First-principles data

| Crystal | Case | Functional | Remark | d_O-Ga [angstrom] | min. O-Zn bond distance [angstrom] | Largest bonded O–Zn distance [angstrom] |
|---|---|---|---|---|---|---|
| a-InGaZnO4 (6.9 OH/nm²) | surface O atom (bonded to Ga and 2 Zn; 2.8 Å below the adsorbate-free surface's top heavy atom) beside intact adsorbed pyridine, areal coverage of 0.86 per square nanometer | r²SCAN+rVV10 | one small patch, and a learned potential made the glass; the surface is metastable, as it has a lower form; a bond of the surface opens | 1.79 | 1.90 | 1.92 |